Computed values

* amorphous InGaZnO4, O atom (bonded to 2 In and 1 Ga; 3.58 Å from the defect) at an O vacancy (charge +2; the missing O was bonded to 2 In and 1 Zn; nearest metals In at 1.9 Å, In at 2.3 Å, Zn at 2.4 Å, Ga at 3.4 Å and Ga at 3.5 Å): LAK on r2SCAN geometries (remark: such values missed their lab check; a learned potential made the glass; includes a lasting rearrangement of the glass) quadrupole coupling C_Q of ¹⁷O 4.68 MHz